Calculated properties

At the DD-RSH-CAM level, interstitial W in rutile MgF2 (space group P42/mnm) shows a r_min(W–F), charge state q = -1 of 2.27 Å and a r_min(W–F), charge state q = -2 of 2.25 Å.